PBEsol run on Ag1 Cs1 F6 Hf1 [P312, no. 149], under +4.5% shear between [1-100] and [11-20] finished: wavenumber of the lowest-lying optical phonon at the Brillouin zone centre (negative if imaginary) = 28.78 cm^-1
optB88-vdW run on PtPbSeTe [Pmn21] finished: wavenumber of the lowest-lying optical phonon at the Brillouin zone centre (negative if imaginary) = 31.49 cm^-1
PBEsol run on Hg1 Mg2 Se5 Zn2 [I-4m2, no. 119], at 1.5 gigapascals finished: wavenumber of the lowest-lying optical phonon at the Brillouin zone centre (negative if imaginary) = 25.62 cm^-1
r2SCAN run on Ca1 O6 V2 [C2/m, no. 12], -1.5% (001) biaxial strain finished: wavenumber of the lowest-lying optical phonon at the Brillouin zone centre (negative if imaginary) = 106.8 cm^-1, mean high-frequency relative permittivity = 3.796, zero-frequency electronic refractive index (directional average) = 1.948